First-principles data

GGA-PBEsol gives Ba1 Nb2 O12 Pb3 Ti2 (space group I4mm, #107) an electronic density of states near the Fermi level (within about 0.4 eV) of 0.244 states/eV per atom and a mixing energy relative to Pb₂TiNbO₆ and Ba₂TiNbO₆ in the P4/mmm structure of -2.203 meV atom⁻¹.